Simulation summary

Within MACE-MPA-0 (machine-learned potential), monoclinic Cd$_2$ZnSeSTe [No. 8] is found to have a formation energy per atom of -0.54 eV/atom.
Nb6AlGaC2 [Amm2] was studied in MS2 (remark: doubtful: it includes the strain energy of another functional's geometry), where its formation energy per atom equals -0.53 eV/atom.
Within r2SCAN+SOC, rhombohedral RhPt$_2$Sn$_4$ [No. 166] (remark: doubtful: it includes the strain energy of another functional's geometry) is found to have a formation energy per atom of -0.47 eV/atom.
monoclinic Lu$_4$PdPt$_3$Si$_4$ [No. 5] was studied in BEEF-vdW (remark: doubtful: it includes the strain energy of another functional's geometry), where its formation energy per atom equals -0.96 eV/atom.
tetragonal Rh$_2$ZnIn$_2$ [No. 127] was studied in vdW-DF2 (remark: doubtful: it includes the strain energy of another functional's geometry), where its formation energy per atom equals -0.14 eV/atom.
monoclinic Ca$_3$Hf$_2$TaN$_6$ [No. 12] was studied in SOGGA (remark: doubtful: it includes the strain energy of another functional's geometry), where its formation energy per atom equals -1.63 eV/atom.
Within DFT (r2SCAN), B2 SmRh (remark: doubtful: it includes the strain energy of another functional's geometry) is found to have a formation energy per atom of -0.44 eV/atom.
Within LAK, monoclinic ordered Al$_{0.25}$Ga$_{1.75}$GeO$_5$ [No. 3] (remark: doubtful: it includes the strain energy of another functional's geometry) is found to have a formation energy per atom of -2.18 eV/atom.
Within TM, K2NbCl2Br4 [C2/m] (remark: doubtful: it includes the strain energy of another functional's geometry) is found to have a formation energy per atom of -1.57 eV/atom.
Within BLYP, orthorhombic Y$_3$AlSe$_2$ [No. 71] (remark: doubtful: it includes the strain energy of another functional's geometry) is found to have a formation energy per atom of -1.36 eV/atom.
orthorhombic MnFe$_4$ [No. 69] was studied in DFT-LDA (remark: doubtful: it includes the strain energy of another functional's geometry), where its formation energy per atom equals 0.04 eV/atom.
delta-FeAl$_3$Si$_2$ [No. 60] was studied in r2SCAN+rVV10, where its formation energy per atom equals -0.16 eV/atom.
monoclinic TiHf$_2$TaSe$_8$ [No. 10] was studied in DFT-LDA (remark: doubtful: it includes the strain energy of another functional's geometry), where its formation energy per atom equals -1.12 eV/atom.
Within DFT (PBEsol), rhombohedral ordered Ga$_{0.5}$Al$_{0.5}$P [No. 166] is found to have a formation energy per atom of -0.29 eV/atom.
Within r2SCAN+D3(BJ), an isolated sheet of monoclinic ordered Zr$_{0.5}$Ti$_{0.5}$SeTe [No. 10] (1 layer thick) is found to have a formation energy per atom of -1.08 eV/atom.
tetragonal Mg$_3$VRh$_4$ [No. 123] was studied in hybrid DFT (HSE06) (remark: doubtful: it includes the strain energy of another functional's geometry), where its formation energy per atom equals -0.64 eV/atom.